DFT results

r2SCAN+rVV10 gives the R-3m PtCoO2 (01-12)/Pnma MoO3 (100) interface (remark: this method failed a lab check: work of separation) a work of separation of 0.724 J/m².